[r2SCAN+rVV10] LiTlBr4 (space group I-4): computed band gap = 2.09 eV
[r2SCAN] NdFeC2 (space group Cc): bulk modulus B_0 = 149 GPa
[r2SCAN] YMg3N3 (space group R-3): magnetic moment = 0.00 Bohr magnetons per atom
[r2SCAN] TaRh2 (space group Pnma): atomic volume = 15.1 Å³ per atom